DFT results

InGa3O6 (Cm) was studied in PBE, where its mean electron mass equals 0.20 electron masses.

Within PBE, SnGeSi4O12 (C2, No. 5) (under biaxial strain of -2% in the (001) plane) is found to have a mean electron mass of 0.65 electron masses.

HfSiO4 (R-3m) was studied in LDA+U, where its mean electron mass equals 0.83 electron masses.

Within PBEsol, LaBiAl2O6 (P4/nbm) is found to have a mean electron mass of 0.59 electron masses.

A sheet of Hf2ZrS6 (-2% biaxial strain in its plane) was studied in PBE (remark: doubtful), where its mean electron mass equals 0.39 electron masses.

monoclinic Ag2CO3 was studied in PBEsol, where its mean electron mass equals 0.79 electron masses.

NaK5Se3 (P-62m, No. 189) was studied in PBE, where its mean electron mass equals 0.27 electron masses.

AlGaInP3 (Cm, No. 8) (-3% uniaxial deformation along [010]) was studied in RPBE (remark: doubtful), where its mean electron mass equals 0.35 electron masses.

Ti2Si3C5 (P3m1, No. 156) (at 8 GPa) was studied in PBE, where its mean electron mass equals 0.68 electron masses.

Mg2Zn3S5 (R3m) was studied in PBEsol, where its mean electron mass equals 0.20 electron masses.

Within r²SCAN, ordered Na0.5Li0.5YSe2 (Cm, No. 8) (constrained to the NaLiY2S4 lattice) is found to have a mean electron mass of 0.39 electron masses.

Within r²SCAN+D3(BJ), ordered GeS0.25Se1.75 (C2, No. 5) (under biaxial strain of +1.5% in the (010) plane, other dimensions fixed) is found to have a mean electron mass of 0.81 electron masses.